Nb5CuSn3 in P6_3/mcm was studied in r2SCAN, where its L* equals 76, its CIELAB red-green coordinate a* equals 1, its color parameter b* equals 5 and its CIELAB chroma C* equals 5.

Within r2SCAN, Ce2SnH2 in I4/mmm is found to have a L* of 74, a CIELAB red-green coordinate a* of -2, a color parameter b* of -2 and a CIELAB chroma C* of 3.

Within r2SCAN, SrSc2Zn9 in R-3m is found to have a L* of 73, a CIELAB red-green coordinate a* of 2, a color parameter b* of 0.00 and a CIELAB chroma C* of 2.

Pd2AuAl2 in P4/mbm was studied in r2SCAN, where its L* equals 73, its CIELAB red-green coordinate a* equals 5, its color parameter b* equals -6 and its CIELAB chroma C* equals 8.

Within r2SCAN, Er2Ni2In in P4/mbm is found to have a L* of 80, a CIELAB red-green coordinate a* of 0.00, a color parameter b* of 3 and a CIELAB chroma C* of 3.

La4SbTe7 in P-4m2 was studied in r2SCAN+rVV10, where its L* equals 60, its CIELAB red-green coordinate a* equals -1, its color parameter b* equals -9 and its CIELAB chroma C* equals 9.

FeRh4Zn2Ga in P4/mmm was studied in r2SCAN, where its L* equals 79, its CIELAB red-green coordinate a* equals -1, its color parameter b* equals -1 and its CIELAB chroma C* equals 1.

NaCeRhH6 in F-43m was studied in r2SCAN, where its L* equals 44, its CIELAB red-green coordinate a* equals 0.00, its color parameter b* equals 6 and its CIELAB chroma C* equals 6.

Mn2TaSi in Fm-3m was studied in r2SCAN, where its L* equals 78, its CIELAB red-green coordinate a* equals 0.00, its color parameter b* equals -3 and its CIELAB chroma C* equals 3.

Sc5Re24 in I-43m was studied in r2SCAN, where its L* equals 81, its CIELAB red-green coordinate a* equals -1, its color parameter b* equals 1 and its CIELAB chroma C* equals 1.

Within r2SCAN, CaMg2Sn3 in Cmmm is found to have a L* of 85, a CIELAB red-green coordinate a* of 3, a color parameter b* of -1 and a CIELAB chroma C* of 3.

Within r2SCAN, Ba3Ag4Sn4 in Immm is found to have a L* of 70, a CIELAB red-green coordinate a* of 7, a color parameter b* of 1 and a CIELAB chroma C* of 7.

ordered PdSn0.75Si0.25 in Pm was studied in r2SCAN, where its L* equals 81, its CIELAB red-green coordinate a* equals 0.00, its color parameter b* equals 1 and its CIELAB chroma C* equals 1.

Within r2SCAN, SrPtCuSb2 in P4/nmm is found to have a L* of 64, a CIELAB red-green coordinate a* of 7, a color parameter b* of -10 and a CIELAB chroma C* of 12.

Within r2SCAN+rVV10, Sr7Sb3O2 in I4/mmm is found to have a L* of 56, a CIELAB red-green coordinate a* of -3, a color parameter b* of -14 and a CIELAB chroma C* of 14.

Within r2SCAN, CaFe6Ge6 in P6/mmm is found to have a L* of 76, a CIELAB red-green coordinate a* of 0.00, a color parameter b* of 2 and a CIELAB chroma C* of 2.

Within r2SCAN, Ce6Mg23Sb in Fm-3m is found to have a L* of 81, a CIELAB red-green coordinate a* of 0.00, a color parameter b* of 0.00 and a CIELAB chroma C* of 0.00.

Within r2SCAN, Mn2Co2NiPtAl2 in P-4m2 is found to have a L* of 75, a CIELAB red-green coordinate a* of -4, a color parameter b* of 4 and a CIELAB chroma C* of 6.

Within r2SCAN, Y3Ni7Cu2 in R-3m is found to have a L* of 81, a CIELAB red-green coordinate a* of 1, a color parameter b* of 3 and a CIELAB chroma C* of 3.

Within r2SCAN, BaMg2Ag4Al in R-3m is found to have a L* of 81, a CIELAB red-green coordinate a* of 0.00, a color parameter b* of -9 and a CIELAB chroma C* of 9.

NbPdS2 in P63/mmc was studied in r2SCAN, where its L* equals 64, its CIELAB red-green coordinate a* equals 3, its color parameter b* equals 2 and its CIELAB chroma C* equals 4.

Within r2SCAN, CoPt3 in P4/mmm is found to have a L* of 87, a CIELAB red-green coordinate a* of 0.00, a color parameter b* of 3 and a CIELAB chroma C* of 3.

Within r2SCAN, SrMg2Ir2 in I4/mmm is found to have a L* of 79, a CIELAB red-green coordinate a* of -1, a color parameter b* of -1 and a CIELAB chroma C* of 1.

LaAl2Ge2 in I4/mmm was studied in r2SCAN, where its L* equals 80, its CIELAB red-green coordinate a* equals -1, its color parameter b* equals -5 and its CIELAB chroma C* equals 5.